{"compound": "LaPdInGa2", "space_group": "Imm2, No. 44", "system": "+3% biaxial strain in the (100) plane", "method": "r²SCAN", "computed bandgap energy [eV]": 0.00}
{"compound": "Sc2Hf2Pd9Pt3", "space_group": "C2/m", "method": "WC", "computed bandgap energy [eV]": 0.00}
{"compound": "NiAu2", "space_group": "C2/m, No. 12", "system": "at 4 GPa", "method": "HSE", "computed bandgap energy [eV]": 0.00}
{"compound": "Rb5AuO2Se", "space_group": "P4/mmm", "method": "HSE", "computed bandgap energy [eV]": 2.45}
{"compound": "HfMnAu6", "space_group": "C2/m, No. 12", "system": "+3.6% uniaxial strain along [010]", "method": "OFR2", "computed bandgap energy [eV]": 0.00}
{"compound": "rock salt tantalum carbide", "space_group": "Fm-3m, No. 225", "system": "-3.6% biaxial strain in the (111) plane, other dimensions held", "method": "HSE12", "computed bandgap energy [eV]": 0.00}
{"compound": "La2Ni2O7", "space_group": "Fd-3m, No. 227", "method": "HSE", "computed bandgap energy [eV]": 1.40}
{"compound": "Zr2N2Te", "space_group": "Immm, No. 71", "method": "HSE", "computed bandgap energy [eV]": 1.11}